an isolated pair of neutral V and Mn atoms, lowest electronic state found, relative to the separate atoms; scalar-relativistic CCSD(T) (remark: not checked against measurements; less sure, as one determinant describes the pair poorly); interaction energy (1.2 Å apart): 12.44 eV; interaction energy (1.3 Å apart): 5.349 eV; interaction energy (1.4 Å apart): 2.036 eV; interaction energy (1.5 Å apart): 0.309 eV; interaction energy (1.6 Å apart): -0.327 eV